DFT-LDA run on CGa4I6O [R3m], at 1 GPa finished: volume = 29.5 Å³/atom
optPBE-vdW run on NaAlTe2 [I-42d] finished: lowest optical phonon at the zone centre (negative if imaginary) = 38.25 cm⁻¹